First-principles data

When PdAgZn₂ (Fm-3m, #225) is calculated with r2SCAN+SOC, the N(E) within ~0.4 eV of E_F is 0.297 states/eV per atom.